First-principles data

When a vacancy–vacancy defect pair (V_O–V_O) in ZrSiO4 (I41/amd, No. 141) (charge +1, spin 1/2, about C2v symmetry, nucleus: Si with 2 O at 1.65 Å, with the most spin) is calculated with DD-PBE0 on HSE06 geometries (remark: the isotropic part lacks core polarization), the Fermi-contact hyperfine coupling a for silicon-29 is 67.7 MHz and the axial component b of the ²⁹Si hyperfine tensor (A∥ = a + 2b) is -33.5 MHz.
When a boron-on-carbon substitution next to a vanadium-on-silicon substitution in 4H-SiC (P63mc, No. 186) (4H polytype, charge -1, spin 1/2, on the quasi-cubic site of C and the quasi-cubic site of Si, about Cs symmetry, nucleus: Si with 4 C at 1.86 to 1.89 Å, 3.11 Å from the atom with the most spin, mean of 2 alike) is calculated with HSE06 (remark: a mean over unlike nuclei or directions; sensitive to the k-mesh; the isotropic part lacks core polarization), the Fermi-contact hyperfine coupling a for silicon-29 is -30.8 MHz and the axial component b of the ²⁹Si hyperfine tensor (A∥ = a + 2b) is -1.53 MHz.
When a silicon–titanium defect pair (Si_N–Ti_Si) in beta-Si3N4 (charge +2, spin 3/2, on the N site with 3 Si at a mean 1.74 Å, about Cs symmetry, nucleus: Si with 3 N at 1.73 to 1.76 Å, 2.56 Å from the atom with the most spin, mean of 2 alike) is calculated with HSE06 (remark: the ground state is unsure; the isotropic part lacks core polarization), the Fermi-contact hyperfine coupling a for silicon-29 is -60.1 MHz and the axial component b of the ²⁹Si hyperfine tensor (A∥ = a + 2b) is -6.07 MHz.
We ran DD-PBE0 on HSE06 geometries on a gold–manganese defect pair (Au_Si–Mn_i) in diamond cubic Si (Fd-3m, No. 227) (charge 0, spin 2, about Cs symmetry, nucleus: Si with 4 Si at 2.32 to 2.36 Å, 4.83 Å from the atom with the most spin) (remark: sensitive to the k-mesh; the isotropic part lacks core polarization) and found that its Fermi-contact hyperfine coupling a for silicon-29 is -12.4 MHz and its axial component b of the ²⁹Si hyperfine tensor (A∥ = a + 2b) is -1.61 MHz.
We ran DD-PBE0 on HSE06 geometries on a silicon–silicon defect pair (Si_Hf–Si_Hf) in hafnon (HfSiO4) (charge +1, spin 1/2, about C1 symmetry, nucleus: Si with 4 O at 1.61 to 1.70 Å, 1.7 Å from the atom with the most spin) (remark: the isotropic part lacks core polarization) and found that its Fermi-contact hyperfine coupling a for silicon-29 is 32.9 MHz and its axial component b of the ²⁹Si hyperfine tensor (A∥ = a + 2b) is -1.03 MHz.
We ran PBEsol on HSE06 geometries on Se on Si's site in zinc-blende SiGe (F-43m) (an ordered alloy, charge +1, spin 1/2, about Td symmetry, nucleus: Si with 4 Ge at 2.38 to 2.40 Å, 2.38 Å from the atom with the most spin, mean of 12 alike) (remark: the isotropic part lacks core polarization) and found that its Fermi-contact hyperfine coupling a for silicon-29 is 3.28 MHz and its axial component b of the ²⁹Si hyperfine tensor (A∥ = a + 2b) is 0.07 MHz.
We ran r2SCAN on HSE06 geometries on a gallium–sulfur defect pair (Ga_Si–S_O) in alpha-quartz SiO2 (charge 0, spin 1/2, about C1 symmetry, nucleus: Si with 3 O at 1.59 to 1.60 Å and 1 S at 2.12 Å, 2.12 Å from the atom with the most spin) (remark: the isotropic part lacks core polarization) and found that its Fermi-contact hyperfine coupling a for silicon-29 is 26.2 MHz and its axial component b of the ²⁹Si hyperfine tensor (A∥ = a + 2b) is 0.65 MHz.
We ran r2SCAN on HSE06 geometries on a boron–fluorine defect pair (B_Si–F_O) in sinoite (Si2N2O) (charge -1, spin 1/2, about C1 symmetry, nucleus: Si with 1 O at 1.63 Å and 3 N at 1.69 to 1.75 Å, 3.26 Å from the atom with the most spin) (remark: this charge is never the stable one; the isotropic part lacks core polarization) and found that its Fermi-contact hyperfine coupling a for silicon-29 is -61.0 MHz and its axial component b of the ²⁹Si hyperfine tensor (A∥ = a + 2b) is -3.97 MHz.